Within r²SCAN, an O atom (bonded to 1 In, 1 Ga and 1 Zn; 3.61 Å from the defect) at interstitial H (charge -1; as a hydroxyl; nearest metals Ga at 2.4 Å, Zn at 2.5 Å, In at 2.5 Å, Zn at 3.0 Å and In at 3.0 Å) in amorphous InGaZnO4 of low density (4.75 g/cm³) (remark: such values missed their lab check; a learned potential made the glass; it may ionize in a larger cell; metals trap two of the electrons, and in HSE06 such forms are almost never as stable as charge +1) is found to have a quadrupole coupling C_Q of ¹⁷O of 4.92 MHz and a field-gradient asymmetry η of 0.34.